Computed values

Li2PtIn (P63/mmc) | r2SCAN | density 7.63 g/cm³ | decomposition energy (negative if stable) 74 meV per atom | cohesive energy per atom 3.37 eV per atom | total DOS at the Fermi energy 0.32 per eV per atom
Al2HfO5 (Cmcm) | r2SCAN | density 5.87 g/cm³ | decomposition energy (negative if stable) 96 meV per atom | cohesive energy per atom 6.87 eV per atom
MgZr4N6 (C2/c) | r2SCAN | density 5.57 g/cm³ | decomposition energy (negative if stable) 46 meV per atom | cohesive energy per atom 6.53 eV per atom
ordered Sn0.5Ge0.5S (Pmc21) | r²SCAN+rVV10 | density 4.68 g/cm³ | decomposition energy (negative if stable) 20 meV per atom | cohesive energy per atom 3.81 eV per atom
YGeSi (Cmcm) | r2SCAN | density 5.02 g/cm³ | decomposition energy (negative if stable) 68 meV per atom | cohesive energy per atom 4.83 eV per atom | total DOS at the Fermi energy 0.41 per eV per atom
ordered TaFe2Ga0.5Al0.5 (P4/mmm) | r2SCAN | density 11.24 g/cm³ | decomposition energy (negative if stable) 31 meV per atom | cohesive energy per atom 5.34 eV per atom
CuAuSiTe3 (Cc) | r2SCAN | density 6.71 g/cm³ | decomposition energy (negative if stable) 60 meV per atom | cohesive energy per atom 3.19 eV per atom
Y4MgAg3 (Im-3m) | r²SCAN+rVV10 | density 6.01 g/cm³ | decomposition energy (negative if stable) 28 meV per atom | cohesive energy per atom 3.83 eV per atom | total DOS at the Fermi energy 0.72 per eV per atom
Pb4HfSn2TeO13 (P21) | r2SCAN | density 8.64 g/cm³ | decomposition energy (negative if stable) -5 meV per atom | cohesive energy per atom 4.84 eV per atom
Au7InGa3Rh3O14 (R3) | r2SCAN | density 10.47 g/cm³ | decomposition energy (negative if stable) 30 meV per atom | cohesive energy per atom 4.27 eV per atom
Sc2OSe2 (C2/m) | r²SCAN+rVV10 | density 4.68 g/cm³ | decomposition energy (negative if stable) 51 meV per atom | cohesive energy per atom 5.90 eV per atom
V2GaN MAX phase | r2SCAN | density 6.53 g/cm³ | decomposition energy (negative if stable) 107 meV per atom | cohesive energy per atom 5.01 eV per atom | total DOS at the Fermi energy 0.25 per eV per atom
MnTiGeO5 (Pnma) | r²SCAN+U | density 4.28 g/cm³ | decomposition energy (negative if stable) 17 meV per atom
SmBiV2W2O12 (P21) | r²SCAN+U | density 7.70 g/cm³ | decomposition energy (negative if stable) 43 meV per atom
VO2F (Cc) | r2SCAN | density 3.48 g/cm³ | decomposition energy (negative if stable) 54 meV per atom | cohesive energy per atom 5.40 eV per atom
Bi2MgCo2O8 (C2/m) | r²SCAN+U | density 7.09 g/cm³ | decomposition energy (negative if stable) 164 meV per atom